Simulation summary

We ran HSE06 (relaxed in HSE06) on interstitial hydrogen in amorphous indium gallium zinc oxide (In:Ga:Zn = 2:1:3) (162-atom cell, configuration 1, Fermi energy at the conduction band edge, ½H$_2$ reference) (remark: a learned potential made the glass; not checked against measurements; includes a lasting rearrangement of the glass) and found that its energy of formation at the most favourable site as a hydroxyl group with two neighbouring trapped electrons (charge -1) is 0.40 eV.
We ran HISS on oxygen vacancy in amorphous In–Ga–Zn–O (In:Ga:Zn = 4:2:3) (168-atom cell, configuration 1, Fermi energy at the conduction band edge, ½O$_2$ reference) (remark: a learned potential made the glass; not checked against measurements) and found that its site-minimum formation energy, charge 0 is 3.16 eV.